According to r²SCAN, scandium at the (10-12)[1-210] symmetric tilt grain boundary in hcp ruthenium (solute concentration at the boundary of 1 atom/0.69 nm²) (remark: only its sign was checked against measurements) has a change in Griffith work of interfacial separation per solute atom (Rice-Wang, negative if embrittling), solute kept at the site where cleavage finds it of -0.32 eV and a change in the Griffith work of interfacial separation due to the solute (solute left at the site where cleavage finds it) of -0.07 J/m^2.

At the GGA-PBEsol level, Mn at the Σ19 (116)[1-10] symmetric tilt grain boundary in bcc Mo (solute concentration at the boundary of 1 atom/0.61 nm²) (remark: only its sign in r2SCAN was checked against measurements) shows an effect of solute on work of separation, per solute atom, Rice-Wang (positive = cohesion-enhancing, negative = embrittling), ground-state solute site on either fracture surface of 0.52 eV.

At the r²SCAN level, Hf-doped Σ3 (111)[1-10] symmetric tilt grain boundary of fcc Cu (solute concentration at the boundary of 1 atom/0.66 nm²) (remark: only its sign was checked against measurements) shows an effect of solute on work of separation, per solute atom, Rice-Wang (positive = cohesion-enhancing, negative = embrittling), ground-state solute site on either fracture surface of -0.16 eV and a Δ(2γ_int), solute at its most stable site on either fracture surface of -0.04 J/m^2.